crystal & system & method & remark & result \\
\hline
threefold-coordinated N with a dangling bond (bonded to three Ga) near the Al2O3/GaN(0001) interface & 1.1 Å into the GaN from interface 2, the N face, (000-1), of GaN against Al2O3, total charge 0, reaction: N• + H2 → N-H + H & DFT-r2SCAN & one path at one site in one model; the released atom ends up bonded, not free; a doubtful saddle; no saddle lies above both ends; not checked against measurements & transition-state energy, ETS, with the bare neutral dangling bond and H2 in the gas phase as the energy zero 0.60 eV \\
Ge_2Si≡Ge• centre near the interface of SiO2 on relaxed Si0.25Ge0.75(001) & 0.5 Å into the Si0.25Ge0.75 from interface 2, total charge 0, reaction: Ge• + H2 → Ge-H + H & DFT-r2SCAN & one path at one site in one model; the released atom ends up bonded, not free; the same calculation in HSE06 missed its lab check & transition-state energy, ETS, with the bare neutral dangling bond and H2 in the gas phase as the energy zero 0.92 eV; energy change from the isolated neutral dangling bond and gaseous H2 to the final state 0.00 eV; reaction energy from isolated reactants to isolated products 1.37 eV \\
dangling bond on an N atom bonded to two Si and one Ga, near Si3N4/polar-GaN interfaces & 1.1 Å into the amorphous Si3N4 from interface 1, the Ga face, (0001), of GaN against Si3N4, total charge 0, reaction: N• + H2 → N-H + H & DFT-HSE06 & one path at one site in one model; the released atom ends up bonded, not free; an end point may not be fully relaxed; more than one step, with one saddle converged; not checked against measurements & transition-state energy, ETS, with the bare neutral dangling bond and H2 in the gas phase as the energy zero 2.04 eV \\
N dangling bond (backed by two Si) near the interface of Si3N4 on the polar faces of Al0.25Ga0.75N & 1.8 Å into the amorphous Si3N4 from interface 2, the N face, (000-1), of Al0.25Ga0.75N against Si3N4, total charge 0, reaction: among the atoms of N• + H2, a step that breaks N-H and N-H and forms N-Si, N-H and Si-H & LC-ωPBE & one path at one site in one model; a more direct path may be much lower; the dangling bond's spin starts on another atom; more than one step, with one saddle converged; not checked against measurements & transition-state energy, ETS, with the bare neutral dangling bond and H2 in the gas phase as the energy zero 0.03 eV \\
a C dangling bond (backed by three Si) near the interface of SiO2 on the polar faces of 4H-SiC (model 4) & 0.8 Å into the 4H-SiC from interface 2, the C face, (000-1), of 4H-SiC against SiO2, total charge 0, reaction: C• + H2 → C-H + H & DFT-HSE06 & one path at one site in one model; this method missed its lab check & transition-state energy, ETS, with the bare neutral dangling bond and H2 in the gas phase as the energy zero 1.03 eV; reaction energy from isolated reactants to isolated products 0.14 eV \\